DFT results

* bare In0.5Ga0.5As(110) slab, etch step *GaCl2 + HCl(g) → *GaCl2-Cl + H (on 1 As), where Cl is shared with Ga (HCl splitting its H-Cl bond; once the site has reacted with 2 HCl), computational cell spanning 1.46 nm² in the surface plane: r²SCAN+rVV10 (remark: the alloy is an ordered stand-in; the molecule first splits at other atoms; the reference surface relaxed to a lower form; the saddle covers only a later part of the step; the site starts with other ligands than the equation's; charges from the smooth valence density) AIM atomic charge of the reacting Ga at the TS geometry 1.06 e, AIM atomic charge of the reacting As at the TS geometry -0.26 e, AIM atomic charge of the reacting Cl at the TS geometry -0.65 e, AIM atomic charge of the reacting H at the TS geometry -0.19 e